First-principles data

reaction MoH2(EtCp)2(g) + 28 N2O(g) → Mo(s) + 14 CO2(g) + 10 H2(g) + 28 N2(g); optB88-vdW//rev-vdW-DF2 (remark: this method missed its lab check, putting depositions too far uphill); reaction energy (electronic): -64.66 eV; reaction Gibbs energy at 200 °C with all gaseous species at partial pressures of 1 bar: -82.90 eV; reaction Gibbs energy at 300 °C with all gaseous species at partial pressures of 1 bar: -86.09 eV; reaction Gibbs energy at 400 °C with all gaseous species at partial pressures of 1 bar: -89.36 eV
reaction Rh(C2H4)2Cp(g) + 23/2 H2(g) → Rh(s) + 9 CH4(g); r2SCAN+rVV10//rev-vdW-DF2 (remark: this method missed its lab check, putting depositions too far uphill); reaction energy (electronic): -11.52 eV; reaction Gibbs energy at 200 °C with all gaseous species at partial pressures of 1 bar: -8.21 eV; reaction Gibbs energy at 300 °C with all gaseous species at partial pressures of 1 bar: -7.87 eV; reaction Gibbs energy at 400 °C with all gaseous species at partial pressures of 1 bar: -7.50 eV